Computed values

Sr3MoO6 (P21/c), at 6 GPa by SevenNet-0 (machine-learned potential) → V/N 14.4 Å^3/atom